Computed values

Within hybrid DFT (HSE06), a Cd substitutional in silicon (charge +1, spin 3/2, about Td symmetry, nucleus: Si with 4 Si at 2.35 to 2.36 Å, 9.73 Å from the atom with the most spin, mean of 12 alike) is found to have an atomic spin population (Voronoi partitioning) of 0.009 electrons and a l = 1 component of the spin population in the atom's PAW sphere of 0.004 electrons.